Calculated properties

Crystal & System & Method & Remark & net growth per cycle of molybdenum at a deposition temperature of 100 °C [atoms/nm²] \\
\hline
Mo growth on Mo(110) by thermal ALD with sequential exposures to MoO2(acetylacetonate)2 and B2H6 & doses: 10 Pa for 2 s then 100 Pa for 10 s, with 5 s purges, acac: acetylacetonate & a mean-field microkinetic model on rev-vdW-DF2 (worse than guessing on published processes) & this model missed its lab check; the model has no sink for the precursor's carbon, so any that stays limits growth; no growth of Mo, with solid B6O favoured; that may be false, as this functional puts deposition too far uphill & 0.00 \\